According to LDA, γ-TaNO (remark: doubtful) has an electron effective mass of 1.09 electron masses.